[LAK on r2SCAN geometries] amorphous Ga-Zn oxide (Ga:Zn = 1:1), Zn atom (bonded to 5 O at 1.94 to 2.38 Å), defect-free, quenched sample 8 (remark: such values missed their lab check; a learned potential made the glass): quadrupole coupling C_Q of ⁶⁷Zn = 12.3 MHz
[LAK on r2SCAN geometries] amorphous In-Zn-O with In:Zn = 1:3, Zn atom (with a share of the trapped electrons; neighbours O at 1.96 and 1.98 Å; nearest metal Zn at 2.53 Å; 1.5 Å from the defect) at an O vacancy (charge 0; the missing O was bonded to 4 Zn; nearest metals Zn at 1.2 Å, Zn at 1.5 Å, Zn at 2.6 Å, Zn at 3.0 Å and Zn at 3.0 Å) (remark: such values missed their lab check; a learned potential made the glass; it may ionize in a larger cell; includes a lasting rearrangement of the glass): quadrupole coupling C_Q of ⁶⁷Zn = 40.5 MHz, field-gradient asymmetry η = 0.31
[LAK on r2SCAN geometries] amorphous Ga-Zn oxide (Ga:Zn = 1:5), Zn atom (neighbours O at 1.94, 1.98 and 2.05 Å; H at 1.66 Å; nearest metal Zn at 2.84 Å; 1.66 Å from the defect) at an O vacancy holding two H (charge 0; as two H on metals; the missing O was bonded to 2 Ga and 1 Zn; nearest metals Ga at 1.8 Å, Zn at 2.0 Å, Ga at 2.8 Å, Zn at 3.2 Å and Zn at 3.3 Å) (remark: such values missed their lab check; a learned potential made the glass; includes a lasting rearrangement of the glass): quadrupole coupling C_Q of ⁶⁷Zn = 15.3 MHz, field-gradient asymmetry η = 0.26
[LAK on r2SCAN geometries] amorphous Ga-Zn oxide (Ga:Zn = 1:2), Zn atom (bonded to 4 O; 3.98 Å from the defect) at an O vacancy (charge +2; the missing O was bonded to 1 Ga and 2 Zn; nearest metals Zn at 2.4 Å, Ga at 2.4 Å, Zn at 3.0 Å, Zn at 3.2 Å and Zn at 3.5 Å) (remark: such values missed their lab check; a learned potential made the glass): quadrupole coupling C_Q of ⁶⁷Zn = 28.3 MHz
[HSE06 on r2SCAN geometries] amorphous In-Ga-Zn oxide (In:Ga:Zn = 1:1:2), Zn atom (bonded to 4 O; 2.96 Å from the defect) at an O vacancy with one H 4.3 Å away (charge -1; as H on metal; the missing O was bonded to 2 In and 2 Zn; the metals nearest to the vacant site are In at 1.7 Å, Zn at 1.9 Å, Zn at 2.0 Å, Zn at 2.6 Å and Zn at 3.3 Å) (remark: such values missed their lab check; a learned potential made the glass; it may ionize in a larger cell; metals trap two of the electrons, and in HSE06 such forms are almost never as stable as charge +1; includes a lasting rearrangement of the glass): quadrupole coupling C_Q of ⁶⁷Zn = 20.1 MHz
[HSE06 on r2SCAN geometries] amorphous multicomponent oxide with In, Ga and Zn cations in a mole ratio of 5:1:6, Zn atom (neighbours O at 1.95, 1.97 and 2.04 Å; H at 1.61 Å; nearest metal Zn at 2.80 Å; 1.61 Å from the defect) at an O vacancy holding two H (charge 0; as two H on metals; the missing O was bonded to 1 In and 2 Zn; nearest metals Zn at 1.9 Å, In at 2.1 Å, Zn at 2.1 Å, Zn at 2.8 Å and Zn at 3.0 Å) (remark: such values missed their lab check; a learned potential made the glass; includes a lasting rearrangement of the glass; the sign means little, as η is near 1): quadrupole coupling C_Q of ⁶⁷Zn = -16.1 MHz, field-gradient asymmetry η = 0.94
[LAK on r2SCAN geometries] amorphous In-Zn-O with In:Zn = 1:2, Zn atom (bonded to 4 O; 2.77 Å from the defect) at an O vacancy (charge +2; the missing O was bonded to 3 Zn; nearest metals Zn at 2.1 Å, Zn at 2.2 Å, Zn at 2.8 Å, Zn at 2.8 Å and Zn at 3.2 Å) (remark: such values missed their lab check; a learned potential made the glass): quadrupole coupling C_Q of ⁶⁷Zn = 29.0 MHz
[r²SCAN] amorphous In-Zn-O with In:Zn = 1:5, Zn atom (bonded to 4 O; 3.59 Å from the defect) at interstitial H (charge -1; as a hydroxyl; nearest metals Zn at 2.5 Å, Zn at 2.5 Å, Zn at 2.5 Å, Zn at 2.6 Å and Zn at 3.1 Å) (remark: such values missed their lab check; a learned potential made the glass; it may ionize in a larger cell; metals trap two of the electrons, and in HSE06 such forms are almost never as stable as charge +1): quadrupole coupling C_Q of ⁶⁷Zn = -16.6 MHz, field-gradient asymmetry η = 0.44
[LAK on r2SCAN geometries] non-crystalline InGaZnO4 formed by cooling at 3 kelvin per picosecond, Zn atom (bonded to 3 O; 2.45 Å from the defect) at interstitial H (charge -1; as a hydroxyl; nearest metals Zn at 2.5 Å, In at 2.5 Å, Zn at 2.5 Å, In at 2.6 Å and Zn at 2.6 Å) (remark: such values missed their lab check; a learned potential made the glass; it may ionize in a larger cell; metals trap two of the electrons, and in HSE06 such forms are almost never as stable as charge +1; includes a lasting rearrangement of the glass): quadrupole coupling C_Q of ⁶⁷Zn = 20.6 MHz
[LAK on r2SCAN geometries] amorphous In-Ga-Zn oxide (In:Ga:Zn = 1:3:6), Zn atom (bonded to 4 O at 1.90 to 2.05 Å), defect-free, quenched sample 5 (remark: such values missed their lab check; a learned potential made the glass; the sign means little, as η is near 1): quadrupole coupling C_Q of ⁶⁷Zn = 18.0 MHz